{"formula": "MgCdSn2P2As2", "sg": "P1", "case": "-1.5% uniaxial strain along [100]", "xc": "HSEsol", "remark": "without LO-TO splitting", "top zone-centre optical mode [cm⁻¹]": 366}
{"formula": "RbAcSeTe", "sg": "R3m, rhombohedral", "case": "in the KAcSeTe lattice", "xc": "DFT-PBEsol", "remark": "without LO-TO splitting", "top zone-centre optical mode [cm⁻¹]": 134}